First-principles data

TPSS predicts that Ti4SnC2Se (P-6m2, #187) has an electronic density of states near the Fermi level (within about 0.2 eV) of 0.449 states/eV per atom.

AM05 gives HfFeGa5 (P4/mmm, #123) an electronic density of states near the Fermi level (within about 0.2 eV) of 0.382 states/eV per atom.